We ran optB88-vdW//r²SCAN+rVV10 on the reaction [C6H5N]H* + Mo(NtBu)2(NMe2)2 → [C6H5N]Mo(NtBu)2(NMe2)* + HNMe2 (Mo(NtBu)2(NMe2)2 = bis(tert-butylimido)bis(dimethylamido)molybdenum) at a full inhibitor layer of aniline (bound by aniline → C6H6N* + ½ H2; 2.6 per nm²) on bare Mo(110) (1.54 nm² cell) (remark: not checked against measurements) and found that its reaction energy (from the separated reactants to the adsorbed products) is 0.17 eV and its reaction energy (from the separated reactants to the separated products) is -0.60 eV.
We ran r²SCAN+rVV10 on the reaction CHO2* → CHO* + O* at a full inhibitor layer of HCOOH (bound by HCOOH → CHO2* + ½ H2; 7.6 per nm²) on pristine Ru(0001) (1.57 nm² of surface per supercell) (remark: this method missed its lab check on layers' densities and losses; the products may lie far above their lowest places) and found that its reaction energy (to the adsorbed products) is 2.12 eV.
When the conversion of adsorbed H2O and adsorbed chlorine into adsorbed HCl and adsorbed OH on Ni/Si-terminated NiSi(111) is calculated with optB88-vdW//rev-vdW-DF2 (remark: not checked against measurements), the reaction energy (each species adsorbed separately) is 0.42 eV.
We ran rev-vdW-DF2 on CH2* → CH* + H* on Al/Rh-terminated RhAl(110) (remark: not checked against measurements) and found that its reaction energy (each species adsorbed separately) is -0.01 eV.
When the reaction butanal → C4H8O(CH3)* (in which the surface's Si-C bond parts, with what it took from the surface in brackets) on SiOCH, modeled as methylated amorphous SiO2 with 2.8 Si-CH3 and 1.4 OH per nm² (1.45 nm² of surface per supercell) is calculated with rev-vdW-DF2//r²SCAN+rVV10 (remark: not checked against measurements; one patch of a glass that a learned potential made; the slab may have a lower form), the reaction energy (from the separated reactants to the adsorbed products) is -1.52 eV.
We ran RPBE//r²SCAN+rVV10 on the reaction BH3(g) + H* → BH2* + H2(g) (exchange with a surface group; the two bonds swap partners) at a surface Ge atom on H-covered Ge(110) (1.36 nm² cell) (remark: not checked against measurements) and found that its reaction energy (from the separated reactants to the separated products) is -0.08 eV.
We ran rev-vdW-DF2//r²SCAN+rVV10 on the reaction Hf(NMe2)4 → C8H23HfN4* + H* (by C-H scission; Hf(NMe2)4 = tetrakis(dimethylamido)hafnium) at a full inhibitor layer of benzenethiol (bound by PhSH → C6H5S* + ½ H2; 5.4 per nm²), less one molecule per cell, on pristine Cu(111) (1.48 nm² of surface per supercell) (remark: not checked against measurements; a product has no bond to the surface, and might desorb; a surface atom is drawn up, over an unknown barrier; the inhibitors move aside, over an unknown barrier) and found that its reaction energy (from the separated reactants to the adsorbed products) is 1.80 eV.
When the etch step (*Si)SiH(OH)2 → *SiH + Si(OH)2(g) (Si(OH)2 leaving) on H-terminated Si(111) with one H per top-layer Si atom (periodic surface cell, 1.15 nm² in area) is calculated with rev-vdW-DF2//r²SCAN+rVV10 (remark: not checked against measurements), the reaction energy (to the adsorbed products, before desorption) is 1.31 eV.